{"compound": "Ga2AlN3", "space_group": "I-4m2", "system": "-0.8% uniaxial strain along [110]", "method": "PET-OMAD-S (machine-learned potential)", "average volume per atom [Å³/atom]": 11}
{"compound": "ordered MgS0.2Se0.8", "space_group": "Immm", "system": "+3.6% uniaxial strain along [010], other dimensions held", "method": "B1WC", "calculated smallest direct gap [eV]": 2.889}